Calculated properties

## N diffusion along the coincidence interface of Mo(110) with N-terminated WC-type TaN(0001), surface cell ratio 15:14, misorientation 0.4°, ε1 = 1.4% and ε2 = -0.7% in TaN
PBEsol results
remark: the same calculation in r2SCAN missed its lab check; an idealized interface
segregation energy, E_seg, with respect to the most stable bulk site in Mo (negative for attraction): -2.03 eV

## H diffusion along the coincidence-site-lattice interface between Mo(110) and Ti(0001), 15:14 interface supercell, azimuthal rotation 0.4°, misfit strain of 1.4% and -0.6% taken up by Ti
PBEsol results
remark: the same calculation in r2SCAN missed its lab check; an idealized interface; the defect probably lies lower away from the interface; a lower structure of the clean boundary exists
segregation energy, E_seg, with respect to the most stable bulk site in Mo (negative for attraction): -1.10 eV